We ran r2SCAN meta-GGA on monoclinic Cd2HgSe3 [Cm, monoclinic] and found that its atomic volume is 29.1 Å^3/atom.

We ran DFT-LDA on rhombohedral YScSb2 [R-3m, rhombohedral] and found that its atomic volume is 25.7 Å^3/atom.

We ran HSE06 hybrid DFT on hexagonal YPd2In [P6_3/mmc, hexagonal] (at 9 GPa) (remark: without LO-TO splitting) and found that its top zone-centre optical mode is 200 cm-1.

When HfZn7 [Fm-3m] is calculated with HSE06 hybrid DFT (remark: without LO-TO splitting), the top zone-centre optical mode is 196 cm-1.

When tetragonal CsMg4PAs2 [P4/mmm, tetragonal] is calculated with optPBE-vdW (remark: without LO-TO splitting), the top zone-centre optical mode is 315 cm-1.

When coesite (SiO2) [C2/c] (-0.5% biaxial strain in the (010) plane) is calculated with B3LYP, the theoretical band gap is 8.10 eV. In the lab, unstrained SiO2 (phase not stated) shows a band gap of 8.95 eV.

We ran HSE06 hybrid DFT on hexagonal Sc2SeS [P6_3/mmc, hexagonal] (remark: without LO-TO splitting) and found that its top zone-centre optical mode is 369 cm-1.

When rhombohedral Cd2Fe3Si [R-3m, rhombohedral] is calculated with vdW-DF-cx, the atomic volume is 13.9 Å^3/atom.

We ran sX-LDA on InGa2Al3P6 [P-4m2] (at 1.5 GPa) and found that its theoretical band gap is 1.82 eV.

When In2PBi [I-42d] is calculated with DFT (PBEsol), the atomic volume is 30.9 Å^3/atom.

We ran RPA@r2SCAN on tetragonal NbRuPtAl [I-4m2, tetragonal] and found that its E_form is -0.66 eV/atom.

When trigonal Pd2In3 [P-3m1, trigonal] (-2.4% uniaxial strain along [0001]) is calculated with DFT (PBEsol) (remark: doubtful: the k-mesh, or the interpolation on it, may be too coarse; without LO-TO splitting), the top zone-centre optical mode is 203 cm-1.

We ran r2SCAN meta-GGA on orthorhombic Mn2SnSe4 [Cmmm, orthorhombic] and found that its total magnetic moment per atom is 0.00 μB/atom.

We ran DFT (PBEsol) on trigonal K2Mg2Si2O7 [P-31m, trigonal] (at 3 GPa) (remark: without LO-TO splitting) and found that its top zone-centre optical mode is 940 cm-1.

We ran HISS+SOC on orthorhombic MgSc2Hf [Cmmm, orthorhombic] and found that its atomic volume is 23.7 Å^3/atom.

We ran DFT (PBEsol) on orthorhombic MnFe3Al6 [Amm2, orthorhombic] and found that its E_form is -0.32 eV/atom.

We ran r2SCAN meta-GGA on AlN [F-43m] and found that its κl,avg (300 K) is 309.0 W/m·K and its average lattice thermal conductivity of the isotopically pure crystal at 300 K is 309.6 W/m·K. When AlN (wurtzite, P63mc) is measured, the thermal conductivity is 2.85 W/(cm K) (300 K, highest measured value).

When tetragonal BaRh2GeP [I4mm, tetragonal] is calculated with BEEF-vdW, the atomic volume is 21.3 Å^3/atom.

When tetragonal Ga2NAs [P-4m2, tetragonal] (+4.5% shear strain between [110] and [001]) is calculated with SCAN0, the theoretical band gap is 1.37 eV.

We ran DFT (PBEsol) on orthorhombic Ga5AlAs4Sb2 [Pmm2, orthorhombic] (remark: without LO-TO splitting) and found that its top zone-centre optical mode is 344 cm-1.

When Be2HgZnTe4 [Cm] is calculated with r2SCAN+SOC, the theoretical direct band gap is 1.307 eV.

When CaCu2P [I-4m2] is calculated with HSE06 hybrid DFT, the wavenumber of the lowest-lying optical phonon at the Brillouin zone centre (negative if imaginary) is 95.91 cm-1.

When monoclinic TaNbCo10 [C2/m, monoclinic] is calculated with SevenNet-l3i5 (machine-learned potential), the arithmetic mean of the Voigt and Reuss shear moduli is 66.59 GPa, the Young's modulus (Voigt–Reuss–Hill average) is 179.4 GPa, the max. Γ phonon freq. (computed cell) is 261.6 cm-1, the formation energy referenced to the Cmmm phases of TaCo5 and NbCo5 is 0.178 meV per atom, the ν_VRH is 0.347 and the polycrystalline P-wave velocity is 5.292 km/s.

We ran HSE12s on trigonal RuAl5 [P-3m1, trigonal] and found that its theoretical band gap is 0.00 eV.